First-principles data

Lu6Ni2Sn (Immm), structure optimized with r2SCAN, axes chosen so that c > b > a / PBEsol / Fermi velocity averaged over the Fermi surface: 1.85 ×10⁵ m/s
ZnO (P63mc) with Ga on 1.39% of the Zn sites (5.9×10²⁰ cm⁻³), periodic array of neutral dopants, at the undoped r2SCAN lattice, no spin-orbit coupling / TASK on r²SCAN geometries (remark: the same calculation in HSE06 missed its lab check) / calculated change in Eg on adding as many electrons to the undoped host in jellium: -0.029 eV / optical band gap widening (undoped host, same electron concentration, jellium background): 0.857 eV / optical effective mass of the undoped host with the same number of electrons added in a jellium background: 0.397 m0 / unscreened ωp of the jellium-compensated pristine host at equal electron concentration: 1.43 eV
vacancy of O at the 180° domain wall on (11-20) in R3c LiNbO3, Y wall, defect charged +2, at (0.625, 0.875, 0.25) of the rhombohedral cell of the unpolarized parent, 82 Å² of wall for each defect / PBEsol on r²SCAN+rVV10 geometries (remark: not checked against measurements; uncorrected for its images' field, which can attract the wall) / barrier to the wall stepping through the defect in the more favorable direction: 0.138 eV / energy barrier for the DW to step through the point defect, hard direction of motion: 0.256 eV / ΔE_barrier for the DW to pass the defect, overall, easier direction: 0.318 eV / highest overall energy barrier for domain-wall motion past the defect in the harder direction: 0.342 eV
Mo (Im-3m), Pt–vacancy pair (V_{Mo}–Pt_{Mo}), at the energy minimum of the migration path / PBEsol (remark: a rival form or path lies close; this method missed its lab check) / algebraically smallest eigenvalue of Pij, the elastic dipole tensor (positive if the crystal expands): -14.3 eV / intermediate principal elastic dipole component (sign convention: positive = expansive): -11.0 eV / maximum eigenvalue of the elastic dipole tensor Pij (positive = expansive): -11.0 eV
gaseous CS, name: carbon monosulfide / ωB97X-D3(BJ) / C partial atomic charge (Hirshfeld): -0.10 e / S partial atomic charge (Hirshfeld): 0.10 e
Mo(PF3)4(ads) → Mo(PF3)3(ads) + PF3(ads) on Si-terminated t-MoSi2(112) / harmonic transition-state theory on RPBE//rev-vdW-DF2 / log10 of the backward rate constant in site⁻¹ s⁻¹ at 300 °C and unit coverages: 7.3
Ag (Fm-3m), cleavage on the (111) plane / r2SCAN (remark: this method missed its lab check; leaves out plastic flow and lattice trapping) / mode I critical stress intensity factor from the Griffith criterion, minimized over crack-front directions: 0.403 MPa m^0.5 / ideally brittle (Griffith) mode I toughness, maximised over crack front orientation: 0.416 MPa m^0.5
Si substituting for Sc at the Σ5 (210)[001] symmetric tilt grain boundary in L1_2-Al3Sc, Γ = 1/1.12 atoms/nm² / r2SCAN (remark: not checked against measurements; the solute relaxes over 1 Å off that site) / solute binding energy at the most stable site relative to a substitutional site in bulk Al3Sc, negative if bound: -1.31 eV
(OH + H)/Si(100)-(2×1) (one pair per dimer, all OH on one side of the row), S atom (in CH4O2S, which has no bond to the surface; bonded to 2 O and C) of reacted MeSO3H (split into CH4O2S (with no bond to the surface) and O (on Si)), coverage 0.85 × 10¹⁴ cm⁻² / PBEsol ΔSCF on r²SCAN+rVV10 geometries (remark: its lab check passed, but had no case like this; other products may be lower) / BE(S 2p3/2) relative to E_vac of the surface prior to adsorption (single-line experimental calibration): 170.56 eV
Co_2/α-cristobalite SiO2(101), F coverage 4.9 per nm², most stable flat-lying geometry / r²SCAN+rVV10 (remark: the flat form isn't level) / shortest Co-Co distance in the cluster: 2.17 angstrom / d_min to surface O: 2.05 angstrom / qB(cluster): 0.56 e / cluster-projected net spin moment, Hirshfeld scheme: 4.0 Bohr magnetons / E_adh, frozen free-cluster reference (positive = bound): 0.86 eV
Si2W (I4/mmm), interstitial Si (Si_{i}) / r²SCAN + defect scattering theory (remark: not checked against measurements; only the initial slope, as a whole at.% may add far less; may not be converged with the cell's size; another form has nearly the same energy) / direction-averaged residual resistivity per atomic percent in the dilute limit: 123 μΩ cm per at.% / residual resistivity increase per at.% of defects along [100], dilute limit: 122 μΩ cm per at.% / specific residual resistivity along the c axis (dilute limit): 126 μΩ cm per at.%
reaction Me-amd* + O* → CH3NC(CH2)NCH3* + OH* on Ru(10-11), Me-amd: N,N'-dimethylacetamidinate / r²SCAN+rVV10//rev-vdW-DF2 (remark: the same calculation in rev-vdW-DF2 missed its lab check; the barrier may be too low, as DFT didn't follow the whole path) / Ea relative to separately adsorbed reactants: 1.31 eV
clean Ir(111) surface, C atom (bonded to 3 H and Al, and to Ir of the surface) of intact adsorbed AlMe2Cl, coverage 0.98 × 10¹⁴ cm⁻² / RPBE ΔSCF on r²SCAN+rVV10 geometries (remark: its lab check passed, but had no case like this; partly dissociated, with a bond stretched by over 18%) / C 1s binding energy (referenced to the Fermi level, calibrated to one measured line): 283.64 eV
Be2Ta (Fd-3m), relaxed using the r2SCAN functional / r²SCAN + SOC / G/A (ballistic) across (001): 0.438 ×10¹⁵ S/m² / G/A (ballistic) across (110): 0.452 ×10¹⁵ S/m² / G/A (ballistic) across (111): 0.471 ×10¹⁵ S/m²
N2OSi2 (Cmc2_1), Ag atom occupying a Si lattice site (Ag_{Si}), dopant-favourable growth limit, (Δμ_Ag, Δμ_Si) = (0, -1.69) eV with respect to the elements / r²SCAN with HSE06 band edges (remark: not converged with the cell's size; an unsure finite-size correction; not checked against measurements) / ΔEf(q = -3) with the Fermi energy at the VBM: 18.57 eV / ΔEf(q = -4) with the Fermi energy at the VBM: 25.29 eV / ΔEf(q = -5) with the Fermi energy at the VBM: 31.95 eV
an isolated pair of neutral Sc and Cu atoms, lowest electronic state found, spin-unrestricted / scalar-relativistic CCSD(T) (remark: unlike r2SCAN's) / twice the total spin projection (2S_z) at 1.8 Å: 0.00 / twice the total spin projection (2S_z) at 2 Å: 0.00 / twice the total spin projection (2S_z) at 2.2 Å: 0.00